Calculated properties

| Crystal | System | Method | Remark | Initial-state part of the N 1s shift (relative to N bonded to 2 C and Ta in gaseous Ta(NMe2)5, a mean over 5 such atoms, after adding the adsorbate-free surface's work function) [eV] |
|---|---|---|---|---|
| bare Mo(110) slab | N atom (in C8H24N4Ta; bonded to 2 C and Ta; one of 2 alike) of reacted Ta(NMe2)5 (split into C8H24N4Ta (on Mo) and C2H6N (on Mo)), θ = 0.89 nm⁻² | r2SCAN ΔSCF on r2SCAN+rVV10 geometries | not checked against measurements; other products may be lower | 1.51 |